crystal; case; method; remark; Zn 2p3/2 core-level shift from the substrate line (final-state part only) [eV]
ZnO(0001) (wurtzite, hydroxylated, 5.6 bridging OH/nm²); "surface Zn atom (bonded to 3 O; 1.6 Å below the adsorbate-free surface's top heavy atom; one of 2 alike) beside intact adsorbed aniline, at a coverage of 0.92/nm²"; r²SCAN ΔSCF on r²SCAN+rVV10 geometries; "the slab has an unscreened polarization field; a bond of the surface opens"; -0.10